formula & case & method & remark & result \\
\hline
bare W(110) & reaction C11H26NSi* → C8H17* + C3H9NSi* at a full inhibitor layer of (dimethylamino)dimethyl(octyl)silane (bound by SiMe2(nOct)(NMe2) → SiC11H26N* + CH3*; 1.3 per nm²), 1.48 nm² cell & transition-state theory on rev-vdW-DF2//r²SCAN+rVV10 & r2SCAN+rVV10 missed its lab check on layers' densities and losses; an unconfirmed saddle; the saddle may be that of another motion; with estimated vibrations & Arrhenius activation energy of the forward reaction at 250 °C 0.63 eV; log10 of the first-order rate constant of the forward reaction in s⁻¹ at 250 °C 7.4; base-10 logarithm of the per-site forward rate in s⁻¹ at 250 °C, assuming no reverse reaction 7.4 \\
clean (111) facet of Cu & reaction 2 PC6H6O3* → PC6H6O2* + PC6H5O3* + HO* at a full inhibitor layer of phenylphosphonic acid (bound by PhPO3H2 → PC6H6O3* + ½ H2; 4.7 per nm²), 1.48 nm² cell & transition-state theory on optB88-vdW//r²SCAN+rVV10 & r2SCAN+rVV10 missed its lab check on layers' densities and losses; with estimated vibrations & Arrhenius activation energy of the forward reaction at 250 °C 2.64 eV; log10 of the first-order rate constant of the forward reaction in s⁻¹ at 250 °C -11.9; base-10 logarithm of the per-site forward rate in s⁻¹ at 250 °C, assuming no reverse reaction -11.9 \\
(0001) surface of wurtzite CoO bearing 5.7 bridging OH groups per square nanometre, representing cobalt native oxide & reaction C4H9S* → C4H8 + SH* at a full inhibitor layer of butanethiol (bound by BuSH + OH* → C4H9S* + H2O; 5.7 per nm²), 1.40 nm² cell & transition-state theory on r²SCAN+rVV10 & this method missed its lab check on layers' densities and losses; a lower path may exist; a structure isn't fully relaxed & Arrhenius activation energy of the forward reaction at 250 °C 1.92 eV; log10(A/s⁻¹) for the forward reaction at 250 °C 13.7; log10 of the first-order rate constant of the forward reaction in s⁻¹ at 250 °C -4.8; log10(k_rev/s⁻¹) at 250 °C 1.5 \\
amorphous SiO2 surface with an OH density of 4.1 nm⁻² & reaction C10H23OSi* + H* → C10H24OSi at a full inhibitor layer of (dimethylamino)dimethyl(octyl)silane (bound by SiMe2(nOct)(NMe2) + H* → SiC10H23* + C2H7N; 2.8 per nm²), 1.45 nm² cell & transition-state theory on HSE06-D3(BJ)//r²SCAN+rVV10 & r2SCAN+rVV10 missed its lab check on layers' densities and losses; a higher saddle may lie on the way; an unconfirmed saddle; one patch of a glass that a learned potential made; the slab has a lower form; with estimated vibrations & Arrhenius activation energy of the forward reaction at 250 °C 1.85 eV; log10 of the first-order rate constant of the forward reaction in s⁻¹ at 250 °C -4.3; log10(k_rev/s⁻¹) at 250 °C 12.6 \\
clean (110) facet of Mo & reaction 2 SiC4H11O3* → Si2C4H13O6* + C4H9* at a full inhibitor layer of butyltrihydroxysilane (bound by Si(nBu)(OH)3 → SiC4H11O3* + ½ H2; 5.2 per nm²), 1.54 nm² cell & transition-state theory on rev-vdW-DF2//r²SCAN+rVV10 & r2SCAN+rVV10 missed its lab check on layers' densities and losses; from a constrained structure, not a true saddle; with estimated vibrations & Arrhenius activation energy of the forward reaction at 250 °C 2.39 eV; log10 of the first-order rate constant of the forward reaction in s⁻¹ at 250 °C -9.5; base-10 logarithm of the per-site forward rate in s⁻¹ at 250 °C, assuming no reverse reaction -9.5 \\
monoclinic HfO2(-111) hydroxylated to 2.3 OH/nm² at terminal sites and 2.3 OH/nm² at bridging sites & reaction C4H9S* + H* → BuSH at a full inhibitor layer of butanethiol (bound by BuSH + OH* → C4H9S* + H2O; 3.8 per nm²), 1.31 nm² cell & transition-state theory on optB88-vdW//r²SCAN+rVV10 & r2SCAN+rVV10 missed its lab check on layers' densities and losses; the saddle may be that of another motion & Arrhenius activation energy of the forward reaction at 250 °C 0.71 eV; log10 of the first-order rate constant of the forward reaction in s⁻¹ at 250 °C 6.3; log10(k_rev/s⁻¹) at 250 °C 10.6 \\
bare C54 TiSi2(001) surface & reaction C3H9Si* → CH3* + C2H6Si* at a full inhibitor layer of (dimethylamino)trimethylsilane (bound by SiMe3(NMe2) → SiC3H9* + C2H6N*; 1.3 per nm²), 1.57 nm² cell & transition-state theory on rev-vdW-DF2//r²SCAN+rVV10 & r2SCAN+rVV10 missed its lab check on layers' densities and losses; the slab has a lower form; with estimated vibrations & Arrhenius activation energy of the forward reaction at 250 °C 0.95 eV; log10 of the first-order rate constant of the forward reaction in s⁻¹ at 250 °C 4.4; base-10 logarithm of the per-site forward rate in s⁻¹ at 250 °C, assuming no reverse reaction 4.4 \\
clean (0001) facet of Ru & reaction 2 SiC4H11O3* → SiC4H12O3* + C4H9 + SiHO3* at a full inhibitor layer of butyltrihydroxysilane (bound by Si(nBu)(OH)3 → SiC4H11O3* + ½ H2; 5.1 per nm²), 1.57 nm² cell & transition-state theory on r²SCAN+rVV10 & this method missed its lab check on layers' densities and losses; with estimated vibrations & Arrhenius activation energy of the forward reaction at 250 °C 2.62 eV; log10(A/s⁻¹) for the forward reaction at 250 °C 13.8; log10 of the first-order rate constant of the forward reaction in s⁻¹ at 250 °C -11.4; base-10 logarithm of the per-site forward rate in s⁻¹ at 250 °C, assuming no reverse reaction -11.4 \\
clean (111) facet of Pt & reaction C6H15O3Si* → C6H14O3Si + H* at a full inhibitor layer of trimethoxy(propyl)silane (bound by Si(nPr)(OMe)3 → SiC6H15O3* + ½ H2; 1.8 per nm²), 1.67 nm² cell & transition-state theory on rev-vdW-DF2//r²SCAN+rVV10 & r2SCAN+rVV10 missed its lab check on layers' densities and losses & Arrhenius activation energy of the forward reaction at 250 °C 0.67 eV; log10 of the first-order rate constant of the forward reaction in s⁻¹ at 250 °C 7.5; log10(k_rev/s⁻¹) at 250 °C 9.7; Arrhenius desorption energy E_des of the gaseous product, T = 250 °C 1.24 eV; log10(k_des/s⁻¹) of the gaseous product at 250 °C 8.6 \\
pristine (100) surface of TiN & reaction C12H28NSi* → CH3* + C11H25NSi* at a full inhibitor layer of (dimethylamino)dimethyl(octyl)silane (bound by SiMe2(nOct)(NMe2) → SiC12H28N* + ½ H2; 1.1 per nm²), 1.78 nm² cell & transition-state theory on optB88-vdW//r²SCAN+rVV10 & r2SCAN+rVV10 missed its lab check on layers' densities and losses; a higher saddle may lie on the way; the saddle may be that of another motion; with estimated vibrations & Arrhenius activation energy of the forward reaction at 250 °C 1.89 eV; log10 of the first-order rate constant of the forward reaction in s⁻¹ at 250 °C -5.2; base-10 logarithm of the per-site forward rate in s⁻¹ at 250 °C, assuming no reverse reaction -5.2 \\